Simulation summary

- monoclinic GaBe₂Hg₂CuTe₆ [P2₁]: HSE06 theoretical electronic band gap 1.43 eV
- orthorhombic molybdenum(VI) oxide [P2₁2₁2₁]: r2SCAN shear modulus of elasticity 33 GPa, elastic modulus 85 GPa
- Mg2HfSn3I14 [P1]: HSE06 formation energy -0.85 eV per atom
- hexagonal GaV₄SiC₂ [P6̄m2]: r2SCAN bulk modulus B0 203 GPa
- hexagonal PaNiAs (protactinium nickel arsenide) [P6̄m2]: r2SCAN cell volume per atom 18.0 Å³ per atom
- orthorhombic ThOs₂P₂ (thorium osmium phosphide) [Pnma], elements: metals: r2SCAN+rVV10 (remark: another defect is cheaper) lowest E_f (antisite pair) 7.40 eV
- NaAgAl2(CO3)2(OH)4 [C2/m]: r2SCAN+rVV10 net magnetic moment μ 0.00 μB/atom
- cubic Rb₂LiLaH₆ (rubidium lithium lanthanum hydride) [Fm3̄m]: r2SCAN formation energy -0.28 eV per atom
- SrLaPt6P2 [P4/nmm]: r2SCAN ρ 13.10 g cm⁻³, energy relative to competing phases -2 meV/atom, cohesive energy 5.70 eV per atom, electronic density of states at the Fermi level N(EF) 0.41 per eV per atom
- tetragonal Zr₂N₂Po [P4₂/nmc]: r2SCAN net magnetic moment μ 0.00 μB/atom
- triclinic InAl₃Te₆ (indium aluminum telluride) [P1]: r2SCAN+rVV10 cell volume per atom 32.8 Å³ per atom
- orthorhombic Al₂ZnGeN₄ [Pmn2₁]: HSE06 theoretical electronic band gap 4.40 eV
- Ta4O9 [C2/c], (31-1) surface: r2SCAN workfunction 4.29 eV
- monoclinic CuUVO₆ (copper uranium vanadium oxide) [P2₁/c]: r2SCAN cell volume per atom 16.6 Å³ per atom
- rhombohedral BiMg₂TaO₆ (bismuth magnesium tantalum oxide) [R3]: r2SCAN cell volume per atom 11.9 Å³ per atom
- monoclinic Zn₉C₈H₁₂Cl₁₈ [C2]: HSE06 theoretical minimum vertical gap between the valence and conduction bands 3.39 eV
- cubic Mn₂HfO₇ (manganese hafnium oxide) [Pa3̄]: HSE06 theoretical electronic band gap 2.59 eV
- hexagonal Mo₅N₆ (molybdenum nitride) [P6₃/mcm]: LDA bulk modulus B0 348 GPa
- tetragonal C₂O₅F₂ [P4₁2₁2]: r2SCAN+rVV10 depth of the hole polaron level 2.19 eV, hole self-trapping energy 0.87 eV
- hexagonal Au₁₇Zr₃₆C₁₈P [P6̄m2]: PBEsol cell volume per atom 16.5 Å³ per atom
- Cu3SbS3 [Pnma], (201) surface: r2SCAN+rVV10 surface energy σ 0.56 J m⁻²
- CuRuO2 [R-3m]: LDA formation energy -0.83 eV per atom
- Cs2AgYCl6 [Fm-3m]: r2SCAN+rVV10 cell volume per atom 30.0 Å³ per atom
- cubic CaPt₃Ti₄O₁₂ (calcium platinum titanium oxide) [Im3̄], (301) surface: r2SCAN surface energy σ 1.10 J m⁻²